Relaxed structures from a DFT study of interstitial In near the interface of amorphous Al2O3 on amorphous InGaZn4O7

They can include metastable forms and reference structures, such as a clean host or a free molecule. Learned potentials proposed many of the starting structures, and made any amorphous part.

A periodic cell (Al52Ga11In12O155Zn44, net moment 1 μB), relaxed in r2SCAN:
274
Lattice="11 0 0 0 11 0 0 0 25.5228" pbc="T T T"
O 2.174 0.314 0.044
Al 3.611 1.352 0.085
O 5.523 3.888 0.132
Zn 3.579 4.375 0.05
O 8.56 7.791 0.062
Zn 0.532 1.314 0.155
Al 10.657 4.577 0.28
Zn 2.3 6.948 0.356
Zn 10.515 7.894 0.421
Zn 5.107 8.59 0.372
Ga 6.628 0.511 0.465
O 7.007 9.745 0.539
In 7.553 5.852 0.571
O 3.238 8.831 0.78
Zn 8.609 2.282 1.383
O 3.026 5.59 1.454
O 6.025 7.197 1.451
O 3.997 1.891 1.728
O 10.388 1.479 1.785
O 7.788 4.009 1.939
In 7.834 8.502 2.031
O 6.873 1.327 2.084
O 10.815 4.454 2.068
O 0.949 7.623 2.066
In 5.793 3.183 2.26
O 8.761 6.662 2.328
Zn 4.542 6.389 2.445
Zn 1.332 5.682 2.516
Zn 2.514 8.816 2.654
Zn 10.848 10.868 2.753
O 9.657 9.33 2.943
Ga 3.059 1.077 3.116
Zn 0.158 2.741 3.147
O 1.825 10.629 3.08
O 4.88 4.707 3.384
In 9.043 4.972 3.383
Zn 10.722 7.743 3.587
O 7.063 9.596 3.63
O 1.954 2.445 3.714
O 3.911 7.835 3.673
Zn 6.477 0.574 3.897
O 4.489 0.439 4.066
O 6.494 2.546 4.44
O 1.684 5.467 4.411
Zn 5.552 8.626 4.431
O 9.943 3.43 4.641
Ga 8.786 9.95 4.578
In 3.097 3.972 4.732
O 10.442 0.068 4.798
Zn 5.752 5.565 4.968
O 9.989 6.439 4.967
O 1.143 8.326 4.95
Zn 1.219 10.264 5.044
O 7.7 5.179 5.07
Zn 2.871 7.135 5.278
O 7.876 0.303 5.516
O 6.434 7.268 5.631
In 7.951 3.255 5.736
In 0.201 4.819 5.821
In 4.976 2.599 5.948
O 4.049 5.521 5.937
Ga 8.234 6.923 5.89
O 9.005 8.695 5.903
Zn 4.154 10.914 5.878
O 5.354 9.533 6.104
Zn 9.633 0.949 6.344
O 2.349 0.02 6.395
In 10.868 7.942 6.618
O 1.666 3.535 6.715
Zn 6.796 10.565 6.965
Zn 1.632 1.615 7.068
O 3.309 7.871 7.062
O 5.406 1.022 7.191
O 6.162 3.808 7.344
Zn 5.356 8.034 7.326
O 8.476 2.226 7.383
O 0.615 6.145 7.486
Zn 4.703 5.096 7.74
O 8.771 6.843 7.735
O 10.878 1.32 7.785
Zn 2.602 9.516 7.793
O 0.683 9.24 7.928
Zn 2.383 6.742 8.307
Ga 1.957 3.818 8.549
O 6.781 9.423 8.516
Zn 6.923 2.42 8.589
O 5.634 6.566 8.6
Zn 4.227 1.078 8.745
Zn 9.869 2.775 8.731
O 2.582 2.102 8.947
Zn 7.349 5.743 8.87
Zn 10.211 5.686 8.92
Zn 0.093 10.761 8.885
O 3.202 5.04 9.081
O 3.869 10.216 9.099
In 8.512 8.463 9.2
O 8.656 4.457 9.281
O 0.368 3.99 9.461
O 9.47 10.18 9.849
O 5.746 1.57 9.883
O 2.421 7.638 9.984
O 8.604 2.076 10.135
Zn 5.722 10.079 10.111
O 10.368 7.14 10.235
O 7.522 7.123 10.473
Zn 5.518 7.203 10.45
O 1.206 10.946 10.462
Ga 8.493 0.434 10.91
In 2.858 9.54 10.887
In 2.188 1.698 11.066
Ga 8.387 3.7 11.097
Ga 1.009 7.248 11.057
Zn 3.437 5.124 11.192
O 6.577 3.971 11.317
O 4.79 8.764 11.333
Ga 5.426 2.513 11.402
Zn 0.397 4.382 11.433
O 7.058 10.498 11.442
O 3.71 3.205 11.585
Zn 10.742 10.027 11.571
O 3.574 0.314 11.841
O 9.585 4.95 11.814
Zn 8.945 6.951 11.789
O 4.903 6.098 11.998
O 1.665 5.761 12.06
O 1.125 8.765 12.094
O 0.707 2.647 12.192
O 9.677 0.43 12.319
O 9.354 8.653 12.697
Zn 6.466 5.305 12.791
O 8.427 2.708 12.901
Zn 7.699 9.605 13.031
O 5.645 1.669 13.144
Zn 4.745 7.777 13.058
Ga 10.149 2.018 13.184
Al 4.168 0.545 13.452
O 7.995 6.233 13.622
Zn 9.643 5.264 13.788
Zn 10.961 8.559 13.756
O 2.982 7.535 13.884
Zn 4.289 3.293 14.015
Al 1.978 6.071 14.021
Ga 7.102 2.453 14.134
O 6.334 8.316 14.137
Zn 1.574 2.672 14.169
O 2.696 4.43 14.234
O 0.192 6.647 14.239
O 3.202 1.665 14.301
O 6.169 4.095 14.344
O 0.201 1.257 14.443
O 10.495 3.72 14.402
O 4.22 9.985 14.355
O 7.177 10.648 14.62
O 1.221 9.623 14.848
Al 2.844 8.924 14.949
Al 7.577 7.315 14.984
Al 5.775 9.756 15.278
Al 0.356 0 15.57
O 7.798 1.899 15.764
O 9.064 7.812 15.839
O 9.698 10.416 15.948
Al 8.118 0.189 15.972
O 4.335 5.707 15.994
O 1.808 6.015 15.994
O 4.57 3.256 16.144
Al 10.737 3.765 16.122
Al 2.952 4.436 16.138
Al 5.877 4.782 16.06
Al 0.166 6.704 16.068
O 6.829 6.373 16.248
O 1.474 3.255 16.262
O 5.304 0.159 16.566
O 10.084 5.408 16.595
O 3.181 8.416 16.593
O 6.392 8.913 16.715
O 7.375 4.15 16.983
Al 9.726 8.966 16.969
O 0.88 0.527 17.085
Al 4.812 1.792 17.092
O 0.325 8.191 17.078
O 9.836 2.846 17.253
Al 3.493 6.501 17.391
Al 1.592 1.997 17.537
Al 7.939 2.526 17.534
Al 8.51 5.385 17.527
O 7.728 0.05 17.723
Al 6.407 7.472 17.806
Al 1.917 8.656 17.837
O 3.265 1.543 17.933
O 3.059 4.731 17.922
Al 6.074 10.267 17.99
O 6.141 2.334 18.194
O 5.01 6.557 18.422
O 7.768 6.62 18.577
O 2.418 7.199 18.626
O 9.459 9.441 18.66
O 2.224 10.041 18.837
O 1.075 2.947 18.929
O 8.756 1.92 19.12
Al 10.174 3.085 19.106
O 9.151 4.587 19.081
O 5.953 8.832 19.076
Al 8.928 0.156 19.236
Al 3.323 0.357 19.249
O 5.08 0.148 19.336
Al 2.494 4.189 19.473
Al 5.728 3.099 19.709
O 6.438 4.694 20.042
Al 9.999 8.506 20.043
O 3.927 3.109 20.092
O 1.125 5.303 20.062
Al 8.174 5.637 20.141
Al 5.173 5.93 20.065
O 0.724 8.419 20.123
O 10.667 0.266 20.249
Al 2.013 6.966 20.332
Al 1.174 10.151 20.41
O 9.354 6.989 20.455
O 7.735 10.8 20.54
O 3.553 5.584 20.634
Al 5.009 8.651 20.562
O 2.429 0.439 20.782
Al 6.091 0.349 20.879
O 10.514 3.047 20.947
O 3.283 8.348 20.979
O 5.896 2.079 21.144
O 5.827 7.162 21.169
Al 0.564 4.374 21.418
O 9.524 9.194 21.621
Al 10.735 1.44 21.656
O 5.268 9.985 21.662
Al 4.242 2.636 21.833
O 2.174 3.761 22.044
O 8.344 5.572 22.006
O 1.817 6.648 22.143
Al 9.024 7.315 22.173
Al 8.404 10.487 22.198
O 0.948 10.063 22.344
O 9.215 1.141 22.487
Al 3.275 5.343 22.508
Al 2.34 0.319 22.572
O 3.948 1.152 22.755
O 4.695 4.09 22.798
Al 2.951 8.082 22.752
O 1.055 1.607 22.936
O 10.776 4.838 22.945
O 7.609 7.982 22.942
O 6.818 0.323 22.97
Al 5.956 7.239 23.049
O 4.193 6.844 23.154
O 7.538 3.391 23.349
Al 8.948 4.581 23.287
O 10.427 7.507 23.272
Al 10.614 9.322 23.368
Al 5.04 10.573 23.383
Al 7.878 1.672 23.508
O 3.236 9.858 23.499
Al 0.808 6.367 23.658
Al 1.647 3.257 23.771
O 8.966 9.975 23.864
Al 6.03 4.225 23.968
O 2.277 5.088 24.094
O 5.741 8.874 24.083
O 6.513 5.898 24.164
O 1.931 7.868 24.241
Al 7.683 8.924 24.494
O 3.006 2.723 24.775
Al 2.122 9.572 25.039
O 5.024 0.421 25.073
O 0.368 3.147 25.07
O 9.066 4.761 25.052
O 0.293 9.556 25.084
O 7.996 1.488 25.231
O 0.347 6.147 25.429

A periodic cell (Al52Ga11In12O155Zn44, charge +2, net moment 1 μB), relaxed in r2SCAN:
274
Lattice="11 0 0 0 11 0 0 0 25.5228" pbc="T T T"
Zn 0.46 1.165 0.067
Al 3.601 1.331 0.131
O 5.507 3.798 0.11
Zn 3.57 4.27 0.108
O 8.594 7.847 0.101
O 2.195 0.278 0.186
Al 10.613 4.53 0.24
Zn 10.584 7.978 0.378
Zn 5.216 8.814 0.433
Ga 6.655 0.583 0.458
O 7.043 9.818 0.541
In 7.609 5.946 0.562
O 3.329 8.805 0.719
O 3.117 5.755 1.276
Zn 8.65 2.331 1.377
O 6.098 7.293 1.458
O 10.403 1.503 1.788
O 4.012 1.909 1.768
O 7.834 4.089 1.933
O 10.825 4.496 2.038
Zn 1.261 5.99 1.952
O 0.795 7.876 2.046
O 6.895 1.368 2.105
In 7.849 8.59 2.054
In 5.862 3.23 2.191
Zn 4.545 6.573 2.359
O 8.83 6.788 2.454
Zn 2.449 8.878 2.499
Zn 10.838 10.921 2.8
O 9.574 9.466 2.981
Zn 0.153 2.812 3.08
Ga 3.037 1.151 3.152
O 4.923 4.824 3.232
O 1.86 10.691 3.156
In 9.096 5.026 3.395
Zn 10.572 7.767 3.566
O 3.851 7.939 3.619
O 6.952 9.686 3.625
O 1.957 2.564 3.699
Zn 6.452 0.682 3.936
In 3.09 4.232 4.134
O 1.704 5.719 4.243
O 4.438 1.006 4.366
O 6.534 2.711 4.431
Zn 5.532 8.606 4.423
Ga 8.698 10.027 4.598
O 10.013 3.503 4.657
O 10.363 0.141 4.836
Zn 5.78 5.462 4.93
O 9.999 6.414 5.041
O 0.938 8.408 4.954
O 7.723 5.192 5.078
Zn 2.621 7.376 5.089
Zn 1.114 10.306 5.086
O 7.78 0.365 5.558
O 6.306 7.184 5.611
In 0.377 4.854 5.72
In 8.043 3.282 5.756
O 8.885 8.683 5.835
O 4.24 4.587 5.882
Ga 8.154 6.919 5.888
Zn 4.075 10.884 5.915
In 5.083 2.646 5.953
O 5.286 9.511 6.089
Zn 9.626 0.931 6.426
O 2.284 10.948 6.434
In 10.73 7.885 6.644
O 1.634 3.472 6.718
O 3.278 7.66 6.899
Zn 6.694 10.585 6.986
Zn 1.613 1.563 7.121
O 5.231 1.029 7.157
Zn 5.317 7.993 7.31
O 8.567 2.268 7.393
O 6.267 3.751 7.443
O 0.571 6.074 7.464
O 8.744 6.87 7.717
Zn 2.592 9.355 7.76
O 10.882 1.231 7.865
Zn 4.748 4.93 7.868
O 0.669 9.133 7.912
Zn 2.339 6.657 8.265
Ga 1.939 3.769 8.543
O 6.732 9.396 8.491
O 5.61 6.518 8.563
Zn 7.037 2.45 8.706
Zn 4.2 1.014 8.806
Zn 9.935 2.712 8.807
Zn 10.205 5.644 8.946
Zn 7.351 5.72 8.879
Zn 0.128 10.646 8.911
O 2.566 2.061 8.959
O 3.842 10.122 9.037
O 3.191 4.994 9.06
In 8.462 8.458 9.235
O 8.657 4.43 9.289
O 0.367 3.967 9.478
O 9.457 10.154 9.834
O 5.762 1.508 9.873
O 2.387 7.617 9.903
O 8.582 2.05 10.141
Zn 5.705 10.041 10.124
O 10.345 7.122 10.216
Zn 5.486 7.149 10.435
O 7.495 7.081 10.465
O 1.211 10.903 10.485
Ga 8.488 0.397 10.918
In 2.851 9.496 10.872
Ga 1 7.221 11.021
In 2.184 1.659 11.096
Ga 8.384 3.683 11.127
Zn 3.424 5.074 11.235
O 6.564 3.937 11.292
O 4.771 8.715 11.312
Ga 5.424 2.462 11.394
O 7.072 10.421 11.429
O 3.71 3.163 11.549
Zn 0.395 4.36 11.462
Zn 10.739 9.997 11.599
O 3.621 0.277 11.791
O 9.582 4.939 11.817
Zn 8.931 6.926 11.793
O 1.664 5.745 12.035
O 4.896 6.064 11.992
O 1.13 8.719 12.074
O 0.693 2.618 12.187
O 9.675 0.412 12.315
O 9.358 8.631 12.68
Zn 6.453 5.269 12.789
O 8.419 2.684 12.894
O 5.654 1.633 13.133
Zn 4.743 7.747 13.06
Zn 7.698 9.569 13.052
Ga 10.143 1.997 13.195
Al 4.176 0.507 13.425
O 7.981 6.21 13.617
Zn 9.633 5.247 13.801
Zn 10.962 8.521 13.751
O 2.98 7.51 13.879
Zn 4.287 3.258 14.029
Al 1.974 6.051 14.027
Ga 7.097 2.427 14.136
O 6.323 8.284 14.148
O 3.187 1.636 14.233
Zn 1.564 2.653 14.179
O 2.697 4.41 14.222
O 0.183 6.616 14.231
O 6.164 4.068 14.343
O 4.215 9.959 14.346
O 0.198 1.229 14.441
O 10.481 3.691 14.396
O 7.169 10.616 14.626
O 1.213 9.592 14.836
Al 2.839 8.898 14.946
Al 7.57 7.287 14.99
Al 5.761 9.732 15.287
Al 0.35 10.968 15.566
O 7.79 1.877 15.763
O 9.058 7.797 15.832
Al 8.113 0.168 15.974
O 4.342 5.689 16.006
O 1.798 5.988 15.984
O 9.691 10.396 15.954
O 4.555 3.229 16.134
Al 10.719 3.744 16.118
Al 2.944 4.425 16.135
Al 5.876 4.754 16.064
Al 0.155 6.678 16.066
O 1.463 3.237 16.255
O 6.854 6.34 16.274
O 5.291 0.14 16.569
O 10.061 5.386 16.582
O 3.176 8.387 16.59
O 6.368 8.887 16.731
O 7.36 4.12 16.992
Al 9.721 8.944 16.971
O 0.886 0.493 17.078
Al 4.807 1.775 17.096
O 0.316 8.163 17.076
O 9.828 2.82 17.254
Al 3.504 6.485 17.403
Al 1.577 1.973 17.523
Al 7.932 2.502 17.538
Al 8.476 5.386 17.511
O 7.714 0.038 17.727
Al 6.4 7.459 17.833
Al 1.909 8.626 17.833
O 3.255 1.545 17.938
O 3.053 4.715 17.921
Al 6.063 10.243 17.992
O 6.125 2.325 18.206
O 5.006 6.544 18.455
O 7.768 6.619 18.599
O 2.42 7.176 18.631
O 9.449 9.427 18.664
O 2.229 10.017 18.827
O 1.058 2.925 18.92
O 8.756 1.903 19.131
Al 10.159 3.083 19.099
O 9.138 4.579 19.074
O 5.952 8.819 19.108
Al 8.915 0.138 19.229
Al 3.315 0.341 19.229
O 5.069 0.133 19.325
Al 2.447 4.144 19.439
Al 5.709 3.118 19.706
Al 9.993 8.491 20.045
O 3.903 3.142 20.113
O 6.423 4.707 20.07
O 1.129 5.281 20.072
Al 8.176 5.628 20.143
Al 5.156 5.939 20.11
O 0.716 8.393 20.094
O 10.678 0.243 20.27
Al 2.005 6.943 20.33
Al 1.19 10.121 20.387
O 9.362 6.975 20.484
O 7.724 10.797 20.546
Al 4.987 8.668 20.585
O 3.538 5.626 20.696
O 2.434 0.433 20.766
Al 6.077 0.356 20.848
O 10.509 3.064 20.953
O 3.254 8.369 20.982
O 5.878 2.083 21.137
O 5.748 7.176 21.259
Al 0.542 4.396 21.443
Al 10.723 1.45 21.632
O 9.531 9.195 21.634
O 5.254 10.014 21.671
Al 4.247 2.649 21.839
O 8.315 5.575 22.018
O 2.127 3.762 22.101
O 1.774 6.66 22.171
Al 9.018 7.305 22.196
Al 8.401 10.507 22.193
O 1.047 9.928 22.307
Al 2.361 0.297 22.544
O 9.209 1.161 22.478
Al 3.221 5.345 22.512
Al 2.793 8.193 22.709
O 3.941 1.173 22.771
O 4.665 4.117 22.817
O 1.04 1.532 22.938
O 6.818 0.343 22.999
O 10.755 4.851 22.978
O 7.611 7.961 22.986
Al 5.927 7.29 23.105
O 7.511 3.402 23.335
Al 8.933 4.571 23.271
O 4.098 6.938 23.309
O 10.403 7.519 23.329
Al 10.619 9.335 23.325
Al 5.052 10.608 23.389
Al 7.878 1.693 23.502
O 3.237 9.891 23.533
Al 0.783 6.382 23.736
Al 1.607 3.193 23.78
O 8.973 10.001 23.853
Al 6.019 4.235 23.97
O 2.287 5.118 24.134
O 5.767 8.924 24.095
O 6.427 5.925 24.229
O 1.855 7.91 24.269
Al 7.709 8.955 24.495
O 2.949 2.682 24.813
O 0.305 3.076 25.046
O 9.019 4.76 25.038
O 0.295 9.709 25.024
O 5.03 0.433 25.11
Al 2.128 9.577 25.067
O 8.027 1.543 25.234
Zn 3.204 6.859 25.186
O 0.31 6.117 25.497

A periodic cell (Al52Ga11In12O155Zn44, charge +3), relaxed in r2SCAN:
274
Lattice="11 0 0 0 11 0 0 0 25.5228" pbc="T T T"
Zn 0.492 1.238 -0.001
O 2.201 0.307 0.115
Al 3.619 1.352 0.052
O 5.562 3.934 0.125
Zn 3.6 4.345 0.06
Zn 2.531 6.816 0.057
O 8.548 7.764 0.14
Al 10.676 4.62 0.242
Ga 6.674 0.539 0.437
Zn 10.563 7.956 0.392
Zn 5.125 8.649 0.369
In 7.498 5.869 0.493
O 7.003 9.766 0.551
O 3.248 8.784 0.741
Zn 8.648 2.389 1.315
O 3.03 5.619 1.448
O 6.052 7.196 1.486
O 10.417 1.575 1.745
O 3.999 1.937 1.698
O 7.798 4.115 1.976
O 6.904 1.387 2.072
O 10.827 4.567 2.051
O 0.825 7.763 2.087
In 7.795 8.557 2.054
In 5.795 3.2 2.158
Zn 1.293 5.899 2.401
Zn 4.506 6.469 2.417
Zn 2.417 8.88 2.529
O 8.877 6.907 2.676
Zn 10.784 10.977 2.755
O 9.534 9.542 2.916
Ga 3.024 1.062 3.019
Zn 0.294 2.845 2.957
O 1.749 10.684 3.085
O 4.856 4.701 3.336
In 9.085 5.055 3.409
Zn 10.499 7.837 3.544
O 3.83 7.889 3.633
O 2.042 2.509 3.7
O 6.947 9.652 3.653
Zn 6.33 0.565 3.797
O 4.414 0.526 4.043
O 1.775 5.597 4.376
Zn 5.505 8.579 4.449
O 6.43 2.537 4.472
O 10.146 3.452 4.523
In 3.134 4.049 4.477
Ga 8.691 10.01 4.577
O 10.328 0.143 4.872
Zn 5.872 5.389 4.871
O 0.889 8.376 4.922
O 9.978 6.304 5.113
Zn 2.599 7.387 5.104
Zn 1.077 10.297 5.069
O 7.757 4.917 5.174
In 8.316 2.829 5.318
O 6.364 7.108 5.527
O 7.82 0.362 5.584
In 0.331 4.832 5.793
O 8.889 8.613 5.753
Zn 4.101 10.971 5.819
Ga 8.174 6.805 5.896
O 4.405 4.537 6.037
O 5.268 9.51 6.108
In 5.603 2.86 6.372
O 2.3 10.99 6.353
Zn 9.576 0.754 6.592
In 10.694 7.886 6.649
O 1.694 3.484 6.666
O 3.244 7.663 6.898
Zn 6.668 10.598 6.989
O 5.191 1.053 7.101
Zn 1.595 1.541 7.138
O 8.442 2.341 7.298
Zn 5.296 8.059 7.344
O 0.547 6.095 7.485
O 8.733 6.867 7.728
Zn 2.59 9.407 7.706
O 0.647 9.257 7.774
O 10.844 1.282 7.891
O 6.178 3.934 8.039
Zn 4.628 5.102 8.02
Zn 2.268 6.723 8.285
Ga 1.938 3.772 8.542
O 6.756 9.465 8.517
O 5.606 6.648 8.579
Zn 4.201 1.015 8.798
Zn 9.873 2.789 8.751
O 2.567 2.065 8.914
Zn 7.121 2.476 8.896
Zn 7.305 5.635 8.856
Zn 0.139 10.66 8.94
Zn 10.192 5.677 8.995
O 3.834 10.132 8.996
O 3.073 5.066 9.122
O 8.707 4.424 9.337
In 8.436 8.449 9.266
O 0.364 3.968 9.447
O 9.473 10.146 9.818
O 5.765 1.422 9.901
O 2.331 7.71 9.882
O 8.618 2.041 10.157
O 10.358 7.162 10.229
Zn 5.724 10.122 10.158
O 7.517 7.028 10.464
Zn 5.533 7.201 10.466
O 1.23 10.927 10.483
Ga 8.533 0.379 10.931
In 2.872 9.525 10.863
In 2.194 1.68 11.103
Ga 1.006 7.257 11.055
Ga 8.421 3.691 11.181
O 6.589 3.91 11.297
Zn 3.43 5.086 11.306
O 4.789 8.759 11.314
Ga 5.428 2.449 11.396
Zn 0.418 4.379 11.445
O 7.131 10.392 11.441
O 3.721 3.171 11.475
Zn 10.775 10.008 11.636
O 3.649 0.303 11.769
O 9.618 4.958 11.839
Zn 8.941 6.936 11.816
O 1.674 5.771 12.034
O 4.922 6.087 11.992
O 1.166 8.751 12.106
O 0.709 2.645 12.179
O 9.721 0.432 12.314
O 9.393 8.643 12.685
Zn 6.466 5.27 12.794
O 8.444 2.684 12.899
O 5.674 1.634 13.127
Zn 4.763 7.774 13.068
Zn 7.734 9.571 13.081
Ga 10.173 2.017 13.21
Al 4.196 0.517 13.414
O 7.999 6.219 13.614
Zn 9.663 5.269 13.826
Zn 10.977 8.535 13.787
O 3.003 7.525 13.881
Ga 7.113 2.427 14.14
Zn 4.314 3.263 14.074
Al 1.998 6.07 14.054
O 6.353 8.308 14.135
O 3.201 1.657 14.194
Zn 1.581 2.677 14.191
O 2.714 4.424 14.215
O 0.207 6.627 14.244
O 6.182 4.071 14.345
O 4.237 9.973 14.334
O 0.237 1.236 14.435
O 10.494 3.695 14.405
O 7.189 10.65 14.619
O 1.235 9.61 14.849
Al 2.86 8.918 14.946
Al 7.588 7.301 14.99
Al 5.785 9.758 15.279
Al 0.368 10.986 15.576
O 7.817 1.897 15.761
O 9.085 7.804 15.822
O 9.707 10.405 15.943
Al 8.134 0.187 15.975
O 4.351 5.692 15.995
O 1.824 6.008 15.994
O 4.565 3.233 16.139
Al 10.734 3.747 16.13
Al 2.962 4.432 16.147
Al 5.895 4.774 16.068
Al 0.174 6.692 16.082
O 1.481 3.251 16.261
O 6.849 6.36 16.254
O 5.307 0.154 16.559
O 10.085 5.393 16.586
O 3.2 8.412 16.588
O 6.418 8.911 16.71
O 7.378 4.135 16.994
Al 9.732 8.958 16.97
O 0.888 0.517 17.09
Al 4.817 1.781 17.106
O 0.332 8.184 17.079
O 9.842 2.827 17.265
Al 3.51 6.504 17.39
Al 1.587 1.992 17.542
Al 7.941 2.509 17.546
Al 8.511 5.378 17.527
O 7.732 0.071 17.725
Al 6.421 7.474 17.81
Al 1.928 8.656 17.826
O 3.263 1.551 17.936
O 3.073 4.732 17.924
Al 6.085 10.263 17.978
O 6.137 2.333 18.206
O 5.019 6.567 18.425
O 7.779 6.619 18.579
O 2.423 7.199 18.62
O 9.457 9.445 18.659
O 2.228 10.038 18.838
O 1.074 2.948 18.936
O 8.755 1.926 19.145
Al 10.173 3.086 19.115
O 9.162 4.59 19.088
O 5.971 8.839 19.076
Al 8.933 0.16 19.239
Al 3.318 0.358 19.238
O 5.073 0.142 19.317
Al 2.483 4.182 19.457
Al 5.726 3.116 19.712
Al 9.997 8.514 20.043
O 3.918 3.126 20.106
O 6.437 4.708 20.059
O 1.13 5.302 20.063
Al 8.178 5.641 20.137
Al 5.171 5.945 20.069
O 0.721 8.418 20.13
O 10.674 0.266 20.255
Al 2.007 6.968 20.317
Al 1.182 10.151 20.396
O 9.352 7 20.465
Al 5.006 8.674 20.549
O 7.736 10.808 20.55
O 3.553 5.609 20.652
Al 6.086 0.356 20.829
O 2.432 0.457 20.778
O 10.519 3.055 20.972
O 3.277 8.375 20.968
O 5.891 2.078 21.145
O 5.807 7.185 21.184
Al 0.561 4.391 21.423
O 9.524 9.207 21.636
Al 10.739 1.439 21.655
O 5.278 10.008 21.659
Al 4.247 2.638 21.829
O 8.34 5.583 22.014
O 2.153 3.789 22.092
O 1.801 6.658 22.142
Al 9.009 7.327 22.171
Al 8.388 10.492 22.208
O 0.972 10.055 22.335
O 9.228 1.135 22.503
Al 3.268 5.37 22.5
Al 2.352 0.32 22.556
Al 2.922 8.127 22.718
O 3.946 1.171 22.782
O 4.681 4.1 22.8
O 6.827 0.334 23.014
O 1.05 1.589 22.985
O 10.779 4.864 22.967
Al 5.931 7.278 23.037
O 7.605 7.977 22.967
O 4.16 6.892 23.188
O 7.544 3.406 23.347
Al 8.958 4.588 23.275
O 10.39 7.535 23.302
Al 10.606 9.351 23.337
Al 5.059 10.601 23.374
Al 7.887 1.688 23.492
O 3.248 9.884 23.509
Al 0.763 6.409 23.631
Al 1.643 3.258 23.777
Al 6.034 4.24 23.918
O 8.958 9.974 23.886
O 2.316 5.142 24.137
O 6.472 5.918 24.147
O 5.753 8.895 24.093
O 1.877 7.929 24.201
Al 7.691 8.914 24.506
O 3.006 2.734 24.777
Al 2.127 9.589 25.023
O 5.05 0.438 25.09
O 0.373 3.158 25.084
O 9.057 4.774 25.063
O 0.29 9.655 25.063
O 8.031 1.534 25.227
O 0.373 6.189 25.429
